First-principles data

According to HISS, Zr on Si's site next to interstitial O in α-quartz SiO2 [P3221] (net spin 1 μB at charge -1 and 0 μB at charge -2, in a metastable form at charge -2) (remark: this method missed its lab check) has a (-2/-1) CTL above the VBM of 5.01 eV and a (-2/-1) CTL below the CBM of 3.96 eV.
According to HSE06, a H_i-Cl_C pair in 4H-SiC (at the h site of C, total magnetic moment 0 μ_B for q = 0 and 1 μ_B for q = -1) (remark: depends on the cell's size) has a (-1/0) CTL above the VBM of 3.02 eV and a (-1/0) CTL below the CBM of 0.12 eV.
According to r²SCAN+rVV10 with HSE06 band edges + a hydrogenic model with r²SCAN's band mass, the Na_i defect in ordered Ga0.5Al0.5Sb [No. 115] (atomically ordered alloy) (remark: a lower state may be missing; spin-orbit coupling matters here, and is left out) has a (0/+1) CTL above the VBM of 1.08 eV and a (0/+1) CTL below the CBM of 0.01 eV.
At the r2SCAN level, N on O's site in HfO2 [Pca21] (on the O site with 4 Hf neighbours at a mean 2.18 Å, net spin 1 μB at charge 0 and 0 μB at charge -1, in a metastable form at charge 0) (remark: this method missed its lab check) shows a (-1/0) CTL above the VBM of 0.92 eV and a (-1/0) CTL below the CBM of 4.02 eV.
According to HSE06, C on Si's site next to Pt on Si's site in diamond cubic Si [Fd-3m] (net spin 0 μB at charge 0 and 1 μB at charge -1) has a (-1/0) CTL above the VBM of 0.94 eV and a (-1/0) CTL below the CBM of 0.20 eV.
At the r2SCAN level, La on Ca's site in CaF2 [Fm-3m] (net spin 0 μB at charge -1 and 1 μB at charge -2) (remark: one charge would lose its carrier to a band; this method missed its lab check) shows a (-2/-1) CTL above the VBM of 8.21 eV and a (-2/-1) CTL below the CBM of -0.18 eV.
According to HISS, a V_Ga-F_O pair in monoclinic Ga2O3 (Ga site with 4 O neighbours at a mean 1.84 Å and O site with 3 Ga neighbours at a mean 1.91 Å, magnetic moment 1 μ_B at q = -1 and 0 μ_B at q = -2, metastable configuration at q = -1) (remark: this method missed its lab check) has a (-2/-1) CTL above the VBM of 2.17 eV and a (-2/-1) CTL below the CBM of 3.22 eV.
According to G0W0@r²SCAN + r²SCAN relaxation energies, the Mg_C defect in Si2CN4 [No. 41] (remark: an unsure finite-size correction; the host's gap may be too narrow; not converged with the cell's size; not checked against measurements) has a (+2/+3) CTL above the VBM of 2.17 eV.
At the DD-r²SCAN level, the Bi_Sn defect in tetragonal rutile SnO2 (net magnetization 1 μB (q = 0), 0 μB (q = -1)) shows a (-1/0) CTL above the VBM of 3.06 eV and a (-1/0) CTL below the CBM of 0.93 eV.
At the DD-r²SCAN level, a F_i-V_Ga pair in alpha-GaN (net magnetization 1 μB (q = -1), 0 μB (q = -2)) shows a (-2/-1) CTL above the VBM of 2.27 eV and a (-2/-1) CTL below the CBM of 1.42 eV.
According to HSE06, the Ni_Al defect in ordered In0.25Al0.75As [No. 215] (atomically ordered alloy) (remark: less sure for a partly filled d or f shell; this method missed its lab check) has a (-1/0) CTL above the VBM of 0.24 eV, a (-1/0) CTL below the CBM of 1.91 eV, a (-2/-1) CTL above the VBM of 1.76 eV and a (-2/-1) CTL below the CBM of 0.39 eV.
According to r²SCAN+rVV10 with HSE06 band edges, the Ba_Sb defect in stibnite Sb2S3 [No. 62] (Wyckoff position 4c, coordinated by 6 S at an average distance of 2.84 Å) (remark: this method missed its lab check) has a (-1/+1) CTL above the VBM of 0.43 eV and a (-1/+1) CTL below the CBM of 1.40 eV.
According to HSE06 on r²SCAN geometries, an extra Ag atom in amorphous Zn2SiO4 (mean over cells' lowest sites) (remark: not checked against measurements; a learned potential made the glass) has a (+1/+2) CTL above the VBM of 0.40 eV.
At the r2SCAN level, the V_Zn defect in sphalerite ZnSe (net magnetization 1 μB (q = +1), 0 μB (q = 0)) (remark: the same atoms are lower as another defect; the spin is unsure; one charge would lose its carrier to a band; depends on the cell's size; this method missed its lab check) shows a (0/+1) CTL above the VBM of -0.03 eV and a (0/+1) CTL below the CBM of 1.91 eV.
According to HSE06, the Ni_i defect in tellurobismuthite (Bi2Te3) (remark: a lower state may be missing; spin-orbit coupling matters here, and is left out; less sure for a partly filled d or f shell; a charge may not be stable; this method missed its lab check) has a (+1/+2) CTL above the VBM of 0.16 eV and a (+1/+2) CTL below the CBM of 0.71 eV.
According to HSE06, the Ni_Mg defect in rock-salt MgO (net magnetization 1 μB (q = +1), 2 μB (q = 0)) has a (0/+1) CTL above the VBM of 1.01 eV and a (0/+1) CTL below the CBM of 5.53 eV.